First-principles data

DFT-HSE06 predicts that V_O defect in amorphous In-Ga-Zn oxide, In/Ga/Zn = 5/1/6 (26 sampled sites that can trap electrons, Fermi level at the conduction band minimum) (remark: a learned potential made the glass; not checked against measurements) has a share of sites whose stable charge is +2 of 77 % and a share of sites whose stable charge is 0 of 23 %.

HSE06 (relaxed in HSE06) gives oxygen vacancy (V_O) in amorphous indium zinc oxide with In:Zn = 1:1 (24 sampled sites that can trap electrons, Fermi level at the conduction band minimum) (remark: a learned potential made the glass; not checked against measurements) a share of sites whose stable charge is +2 of 79 % and a share of sites whose stable charge is 0 of 21 %.

DFT-HSE06 gives an O vacancy in amorphous In-W oxide (In:W = 5:1) (23 sampled sites that can trap electrons, Fermi level at the conduction band minimum) (remark: a learned potential made the glass; not checked against measurements; single trapped electrons weren't searched, and may be lower in hybrids) a share of sites whose stable charge is +2 of 57 % and a share of sites whose stable charge is 0 of 43 %.